{"compound": "ScGa4Al3N8", "space_group": "Pm", "method": "PET-OMat-S (machine-learned potential)", "E_f [eV per atom]": -0.98}